Crystal, Space group, Case, lab value, Method, Remark, Result
A-La2O3, -, "Co_La, q = +1, S = 5/2, approximately C_3v symmetry", -, DD-PBE0 on HSE06 geometries, -, spin population summed over all Co atoms 3.22 electrons; spin population summed over all La atoms 0.02 electrons; spin population summed over all O atoms 1.76 electrons
h-BN, P63/mmc, "N on B's site, at the measured lattice, charge -1, spin 1/2, about Cs symmetry, nucleus: N with 2 B at 1.38 Å, 2.19 Å from the atom with the most spin", -, PBEsol on HSE06 geometries, "a lower, rearranged state exists", isotropic ¹⁴N hfcc 48.2 MHz; axial part b of the ¹⁴N hyperfine interaction (A∥ = a_iso + 2b) 9.91 MHz; local spin population from Voronoi analysis 0.200 electrons
a single F adatom on Nb(110), -, -, -, DFT (PBEsol), not checked against measurements, "Ead, free-atom reference (negative for exothermic adsorption) -5.984 eV"
gaseous BCl2(StBu), -, name: (tert-butanethiolato)dichloroborane, -, binary-encounter-Bethe (BEB) theory on G0W0 levels//ωB97X-D3(BJ), this method missed its lab check, peak electron-impact total ionization cross section (TICS) 23.8 Å²
NbP, I4_1md, "substrate-free layer, 0.67 nm thick, parallel to the (100) plane, 4 atomic layers thick, top surface covered by an ordered chlorine overlayer at 2.6 atoms nm⁻²", -, PBEsol on rescaled r²SCAN geometries, not checked against measurements, [E(slab + n Cl) − E(slab) − (n/2) E(Cl2)]/n without ZPE -3.77 eV
Ni2Al3, P-3m1, "Br bound to the Al vacancy, symmetry-distinct Al site of lowest energy, 5 Br–Ni and 3 Br–Al contacts", -, r2SCAN meta-GGA, -, net Bader charge of bromine -0.62 e; V_Bader(Br) 21.2 Å^3
diamond-cubic Ge, -, "B_Ge–N_Ge center, at the measured lattice, charge 0, C3v symmetry, local vibrational mode: the 2nd highest of 3, 2-fold degenerate", -, r2SCAN meta-GGA, -, "harmonic vibrational frequency 545 cm-1; harmonic mode frequency ω (64-site supercell, Brillouin zone sampled at one point) 557 cm-1; ν̃_harm (¹⁴N → ¹⁵N at the defect's N) 528 cm-1"
"Si-substituted BAs (F-43m, As-site dopant fraction 3.12%, dopant concentration 1.1×10²¹ cm⁻³)", -, "neutral dopants in a periodic supercell, undoped r2SCAN lattice parameters, without SOC", -, LAK on r²SCAN geometries, not checked against measurements, "Fermi-surface band velocity as a fraction of the undoped band's, corrected for folding by the dopant superlattice 0.98; Bloch spectral weight of the unfolded band at the Fermi level EF 96 %; Si contribution to the band at the Fermi level 3.2 %; percentage contribution of the replaced atom to the undoped band at the Fermi level 1.7 %"
monoclinic HfO2, P2_1/c, "Zr_Hf–Cu_i center, charge 0, spin 1/2, about C1 symmetry, nucleus: Hf with 7 O at 2.04 to 2.25 Å, 3.41 Å from the atom with the most spin", -, PBEsol on HSE06 geometries, this charge is never the stable one, local spin population from Voronoi analysis 0.015 electrons
Pt(354) slab, Fm-3m, "vicinal to (111), no surface reconstruction", Pt (Fm-3m): mean surface energy = 2.28 J/m² (polycrystal), LDA on rescaled PBEsol geometries, not checked against measurements, surface energy 2.18 J/m²
"Al(CH3)3(ads) → Al(CH3)2(ads) + CH3(ads) on CoAl(110) (Al/Co termination, Al precoverage 14.3 nm⁻²)", -, 0.91 nm² of surface per periodic cell, -, harmonic transition-state theory on RPBE//rev-vdW-DF2, "an adsorbed state may be short-lived; no saddle, as the path falls straight to the products; DFT didn't follow the whole path", "log10 of the reverse rate constant in s⁻¹ at 300 °C, per site at unit coverages 7.5"
zinc blende AlAs, -, "v_As, total spin moment of 1 μB in the +2 charge state and 0 μB in the +1 charge state", -, HSE06 hybrid DFT, one charge is never the lowest (negative U); from an extrapolated curve; such values missed their lab check, "ΔE_rel at q = +2, initial geometry q = +1 0.71 eV; Huang-Rhys parameter for charge state +2, from the relaxed geometry of charge state +1 43"
Zn/Mo co-doped rocksalt AlN with 25% Zn and 8.33% Mo on the cation sites, -, "no applied stress, one SQS realization with cell contents Al32Zn12Mo4N48", -, DFT (PBEsol), "the same calculation in r2SCAN+rVV10 missed its lab check; an electronic state is unsure; a structure has almost no gap, so the k-mesh may be too coarse", total energy difference with respect to the wurtzite phase 241.0 meV per formula unit
cluster of 3 Sn atoms on the bare RuAl(110) surface, -, "lowest-energy structure found, unreacted with the surface", -, RPBE, the same calculation in r2SCAN+rVV10 missed its lab check, "energy gain per atom on clustering of isolated adatoms (positive if clustering is favourable) -0.08 eV; binding energy of one atom to the rest of the adsorbed cluster, relative to an isolated adatom (positive if bound) -0.13 eV; average binding energy per atom of the supported cluster, free-atom reference (positive = bound) 3.73 eV"
bare α-Al2O3(1-102), -, "surface Al atom (bonded to 5 O, and to F of the adsorbate; level with the adsorbate-free surface's top heavy atom) beside reacted HF (split into F (on Al) and H (on O)), coverage 0.82 per nm²", -, HSE06 ΔSCF on r²SCAN+rVV10 geometries, "its lab check passed, but had no case like this; its calibration, in a metal, may not carry over; other products may be lower", "Al 2p3/2 binding energy (referenced to the vacuum level of the adsorbate-free surface, calibrated to one measured line) 79.13 eV"
aqueous oxidation of the Si-P bond of Si(OH)3-PH2 (a cluster model of phosphorus-doped silicon) by HO2⁻, -, "3 additional explicit water molecules, 1 M etchant, stepwise oxidation", -, PBE0-D3(BJ)/SMD//B3LYP-D4, this method missed its lab check, largest free energy barrier at 25 °C measured from the reactants or any preceding minimum 49.5 kJ/mol; log10 of the pseudo-first-order Eyring rate constant per bond in s⁻¹ at 25 °C and 1 mol/L etchant 4.1
second transition state in the aqueous cleavage of the Ge-Ge bond of GeH(GeH3)(OH)-GeH3 (a cluster model of germanium) by HF with H3O⁺, -, "3 further explicit waters, etchant at 1 mol/L, its parts already together, associative path; at this point: Ge-Ge breaks", -, B3LYP-D4/C-PCM, -, internuclear distance of the scissile Ge–Ge bond to the leaving group 3.248 Å; modulus of the imaginary frequency ωi 52 cm-1
SiMe3(NMe2) adsorbed on amorphous Ta2O5 with 4.7 OH per nm², -, "undissociated, 0.79 molecules/nm²", -, HSE06-D3//r²SCAN+rVV10, "not checked against measurements; one small patch, and a learned potential made the glass; the surface is metastable, as it has a lower form; at best metastable, as a reacted form is lower in r2SCAN+rVV10", "adsorption energy, negative when adsorption is favourable -1.44 eV"
bare (111) surface of cubic bixbyite In2O3, -, "Cl atom (bonded to 2 In of the surface) of reacted HCl (split into Cl (on In) and H (on O)), coverage = 0.56/nm2", -, PBEsol ΔSCF on r²SCAN+rVV10 geometries, "its lab check passed, but had no case like this; other products may be lower", "Cl 2p3/2 binding energy (referenced to the vacuum level of the adsorbate-free surface, calibrated to one measured line) 203.56 eV"
Mo3Si, Pm-3n, "unsupported nanowire of diameter 0.64 nm with its axis along [110], made, 15 atoms per unit cell, composition Mo11Si4", -, PBEsol + non-self-consistent spin-orbit coupling on rescaled r²SCAN geometries, "functionals differ widely on its moments; its moments gain little, and may vanish with more k-points", DOS at EF 0.990 states/(eV atom)
β-Si3N4, -, "C_Si–Ti_Si center, charge +1, spin 1/2, about C1 symmetry, nucleus: N with 3 Si at 1.73 Å, 2.8 Å from the atom with the most spin", -, DD-PBE0 on HSE06 geometries, -, isotropic ¹⁴N hfcc 1.52 MHz; axial part b of the ¹⁴N hyperfine interaction (A∥ = a_iso + 2b) 1.18 MHz; ¹⁴N nuclear quadrupole coupling constant -2.31 MHz; local spin population from Voronoi analysis 0.017 electrons
Ta, Im-3m, "random substitution of tantalum by magnesium, 6.0 for every 100 atomic sites of the perfect crystal", -, DFT (PBEsol), -, typical Mg–Mg nearest-neighbor distance 3.59 Å; typical dNN(Mg→Ta) 2.88 Å; typical Ta–Ta nearest-neighbor distance 2.80 Å
cubic Y2O3, Ia-3, "Ge on Y's site next to a vacancy of O, charge +1, on the Y site with 6 O at 2.25 to 2.33 Å, atom: Ge with 3 O at 1.92 to 1.96 Å, part of the defect", -, r2SCAN meta-GGA, -, ground-state Bader charge of Ge 1.22 e
wurtzite GaN, -, "B_Ga–In_Ga center, charge 0, C1 symmetry, local vibrational mode: the highest of 7 found about its light atoms", -, PBEsol at r²SCAN's lattice, "the defect has a further local mode, which wasn't calculated; may lie within the host's longitudinal optical band", harmonic vibrational frequency 775 cm-1
zinc blende GaN with Be on 8.33% of the cation sites and Ge on 8.33% of the cation sites, -, "stress-free, one quasi-random Ga40Be4Ge4N48 cell", -, r²SCAN+rVV10, -, ECN(N) 3.9; mean bond length at N sites 1.920 Å
TaN, P-62m, Zn_N, -, PBEsol on r²SCAN geometries, not checked against measurements; may not be converged with the cell's size, dissolution energy of Zn with bulk Zn and N2 as reference states 8.03 eV
RhAl, Pm-3m, "vacancy-mediated Li diffusion, Al-site substitutional–vacancy pair, vacancy also on the Al site", -, r2SCAN meta-GGA, this method missed its lab check; may not be converged with the cell's size, activation energy of diffusion at a fixed vacancy concentration 2.49 eV
gas-phase proton-transfer reaction RhClF5 + HCl → RhCl2F4 + HF, -, -, -, ωB97X-D3(BJ), -, H–F internuclear separation for the new bond in the second-listed product 0.93 Å; Mayer bond order of the second product's new hydrogen–fluorine bond 0.97
inward diffusion of N at the Si-terminated tetragonal WSi2(112) surface, -, "the most weakly bound atom of an adsorbed layer of 9.7 N atoms/nm² (8 per cell), with the others left on the surface, from its most stable site up to 2.15 Å deep to that 2.15 to 4.3 Å deep", -, rev-vdW-DF2, "not checked against measurements; the layer reconstructs the surface, and other reconstructions may be lower", overall electronic energy barrier (w/o ZPVE) 3.03 eV; zero-point energy (ZPE) contribution to the activation barrier -0.02 eV; attempt frequency at 300 °C 7.7e+12 s⁻¹
NbC, Fm-3m, Rh_i, -, PBEsol on r²SCAN geometries, not checked against measurements; the ideal crystal is unstable in this method, "dissolution energy of Rh, referenced to bulk Rh 6.88 eV"
polar o-Hf0.5Zr0.5O2 co-doped with cation-site Ta (12.5%) and anion-site N (6.25%), -, "zero stress, single Hf14Zr14Ta4O60N4 SQS cell, homogeneous polarization switching with polar and spacer layers interchanged", -, HSE06 on r²SCAN+rVV10 geometries, "not checked against measurements; may be too low, as this method's own top may lie elsewhere; another path to the same state is lower", polarisation switching barrier 57.2 meV per formula unit
WSe2, P6_3/mmc, "2H phase, sheared along [-12-10] on (10-10), remaining stresses zero", -, r²SCAN+rVV10, -, "lowest phonon frequency at 17.5% shear strain (small-supercell wavevectors, translational modes excluded, negative if imaginary) 0.49 THz"